gas-phase dissociative ionization e⁻ + TaO(OMe)3 → TaO(OMe)2⁺ + OCH3 + 2 e⁻ by PBE0-D3(BJ)//ωB97X-D3(BJ) (remark: not checked against measurements) => thermochemical threshold energy at 0 K 12.01 eV
gas-phase ion-pair formation e⁻ + GeMe3(NEt2) → GeMe2(NEt2)⁺ + CH3⁻ + e⁻ by PBE0-D3(BJ)//ωB97X-D3(BJ) (remark: not checked against measurements) => thermochemical threshold energy at 0 K 8.81 eV
a-In–Ga–Zn–O with cation ratio In:Ga:Zn = 1:4:1, O atom (bonded to 2 Ga and 2 Zn; 2.44 Å from the defect) at an O vacancy holding one H (charge -1; as H on metal; the missing O was bonded to 3 Ga; nearest metals Ga at 1.8 Å, Ga at 2.0 Å, Ga at 2.3 Å, In at 2.8 Å and Ga at 2.9 Å) by HSE06 on r2SCAN geometries (remark: such values missed their lab check; a learned potential made the glass; metals trap two of the electrons, and in HSE06 such forms are almost never as stable as charge +1; includes a lasting rearrangement of the glass) => quadrupole coupling C_Q of ¹⁷O -2.49 MHz
CH3N(CH2)CHC(CH2)O adsorbed on Cu(111) by rev-vdW-DF2 (remark: this method missed its lab check) => formation energy (against CH4(g), H2O(g), NH3(g) and H2(g)) 6.23 eV
4H-SiC [P63mc], Ir on C's site, 4H polytype, quasi-cubic (k) C site, charge +1, no free-carrier scattering, 1e20 defects/cm³, 300 K, relaxation-time approximation by r2SCAN + T-matrix and Boltzmann transport (remark: this method missed its lab check on dopants that give free carriers; the defect's scattering is probably a little low) => phonon frequency (below which 50% of the heat is carried) 5.8 THz, phonon mean free path (below which 50% of the heat is carried) 130 nm
wurtzite zinc(II) oxide, Al-on-Zn substitution (Al_Zn), charge +1, atom: Zn with 4 O at 1.95 to 2.05 Å, 3.2 Å from the defect by r²SCAN => Bader charge of Zn (ground state) 1.28 e, change in the Bader charge of Zn (from the perfect crystal) 0.01 e
monolayer PtSe2 on a polar monolayer of CuInP2Se6, √3×√3 on 1×1 cells, rotated by 30°, the polar layer strained to fit, the polar layer's dipole away from PtSe2, which lies on its side without the Cu by r2SCAN+rVV10 (remark: not checked against measurements) => valence band offset (PtSe2's edge minus the polar layer's) 0.186 eV, valence band edge of PtSe2 relative to the vacuum below the polar layer -5.397 eV, conduction band offset (PtSe2's edge minus the polar layer's) 0.278 eV, conduction band edge of PtSe2 relative to the vacuum below the polar layer -3.831 eV
L12 Al₃Sc Σ5 (310)[001] symmetric tilt boundary with S replacing Sc, GB solute coverage = 0.95 atoms nm⁻² by GGA-PBEsol (remark: not checked against measurements) => segregation energy from the same sort of site in bulk Al3Sc (negative if bound) (most stable site) -1.64 eV